DFT results

crystal & symmetry & system & theory & result & experimental value \\
\hline
Li$_{2}$O (lithium oxide) & P4$_{2}$/mnm, no. 136 & +1.5% uniaxial strain along [100], other dimensions held & HSE06+BSE & binding energy E$_{b}$ of the lowest-energy direct exciton 0.729 eV; energy of the lowest optically active exciton 4.365 eV; RI at 589 nm (incl. excitons) 1.895 & unstrained Li2O (cubic, Fm-3m): refractive index = 1.644 (at 589 nm, 298 K) \\
ordered AlSe$_{0.5}$S$_{0.5}$ & R3m, no. 160 & - & PET-OMAD-S (machine-learned potential) & volume 19.5 Å3/atom & - \\
SrS$_{3}$ (strontium trisulfide) & Aea2, no. 41 & - & PET-OMat-S+D3(BJ) (machine-learned potential) & formation enthalpy -1.21 eV/atom & - \\
Ge$_{8}$Si$_{3}$Sn & Pmm2, no. 25 & - & r²SCAN & calculated E$_{g}$ 0.35 eV & - \\